First-principles data

[PBEsol] Li3Ba4Ge3As2 in Pmm2: min. plasma freq. over all directions = 0.39 eV, largest plasma energy ħω_p along any direction = 1.88 eV, square root of the Fermi-surface average of v_F² = 2.66 10⁵ m/s, ρλ = 68.6 10⁻¹⁶ Ω m², ρ0λ along the optimal transport axis = 47.2 10⁻¹⁶ Ω m², resistivity–mean free path product along the least favorable axis = 405.7 10⁻¹⁶ Ω m²
[r2SCAN] ThOs2Si2 in I4/mmm: min. plasma freq. over all directions = 3.51 eV, largest plasma energy ħω_p along any direction = 5.55 eV, square root of the Fermi-surface average of v_F² = 4.99 10⁵ m/s, ρλ = 14.4 10⁻¹⁶ Ω m², ρ0λ along the optimal transport axis = 9.2 10⁻¹⁶ Ω m², resistivity–mean free path product along the least favorable axis = 20.1 10⁻¹⁶ Ω m²
[PBE] KCu4S3 in Cmcm: min. plasma freq. over all directions = 0.51 eV, largest plasma energy ħω_p along any direction = 3.27 eV, square root of the Fermi-surface average of v_F² = 3.00 10⁵ m/s, ρλ = 39.3 10⁻¹⁶ Ω m², ρ0λ along the optimal transport axis = 14.3 10⁻¹⁶ Ω m², resistivity–mean free path product along the least favorable axis = 453.3 10⁻¹⁶ Ω m²
[r2SCAN+rVV10] ThSb in Fm-3m: min. plasma freq. over all directions = 4.93 eV, largest plasma energy ħω_p along any direction = 4.93 eV, square root of the Fermi-surface average of v_F² = 6.23 10⁵ m/s, ρλ = 13.6 10⁻¹⁶ Ω m², ρ0λ along the optimal transport axis = 13.6 10⁻¹⁶ Ω m², resistivity–mean free path product along the least favorable axis = 13.6 10⁻¹⁶ Ω m²
[r2SCAN] Ni2Po2Cl in R-3m: min. plasma freq. over all directions = 1.09 eV, largest plasma energy ħω_p along any direction = 4.23 eV, square root of the Fermi-surface average of v_F² = 5.05 10⁵ m/s, ρλ = 20.5 10⁻¹⁶ Ω m², ρ0λ along the optimal transport axis = 14.2 10⁻¹⁶ Ω m², resistivity–mean free path product along the least favorable axis = 189.1 10⁻¹⁶ Ω m²
[r2SCAN] SrSiH in Cmcm: min. plasma freq. over all directions = 2.52 eV, largest plasma energy ħω_p along any direction = 5.02 eV, square root of the Fermi-surface average of v_F² = 6.56 10⁵ m/s, ρλ = 25.2 10⁻¹⁶ Ω m², ρ0λ along the optimal transport axis = 13.2 10⁻¹⁶ Ω m², resistivity–mean free path product along the least favorable axis = 51.4 10⁻¹⁶ Ω m²
[PBEsol] Ba3PdN in Cmcm: min. plasma freq. over all directions = 1.62 eV, largest plasma energy ħω_p along any direction = 2.60 eV, square root of the Fermi-surface average of v_F² = 2.44 10⁵ m/s, ρλ = 30.6 10⁻¹⁶ Ω m², ρ0λ along the optimal transport axis = 20.4 10⁻¹⁶ Ω m², resistivity–mean free path product along the least favorable axis = 42.7 10⁻¹⁶ Ω m²
[r2SCAN] CrB-type ScSi in Cmcm: min. plasma freq. over all directions = 2.37 eV, largest plasma energy ħω_p along any direction = 5.92 eV, square root of the Fermi-surface average of v_F² = 4.84 10⁵ m/s, ρλ = 14.9 10⁻¹⁶ Ω m², ρ0λ along the optimal transport axis = 7.0 10⁻¹⁶ Ω m², resistivity–mean free path product along the least favorable axis = 41.7 10⁻¹⁶ Ω m²